compound	symmetry	functional	electron density of states mass [m_e]	effective density of conduction states at 300 K [per cm³]	distance to the next conduction band [eV]	hole mass [m_e]	hole density of states mass [m_e]	effective density of valence states at 300 K [per cm³]
intermetallic Fr₄CdBi₂	R-3m, no. 166	r2SCAN+rVV10	0.19	2.2e+18	1.41	1.1	2.3	8.8e+19
C₁₅H₁₁BrO₃S	P-1, no. 2	r2SCAN+rVV10	11	9.6e+20	0.00	19	12	1e+21